{"compound": "HfRuGa", "space_group": "P-62m", "method": "DFT-r2SCAN", "mean Hf Bader volume [Å³]": 13.6, "mean Ru Bader volume [Å³]": 20.7, "mean Ga Bader volume [Å³]": 15.2}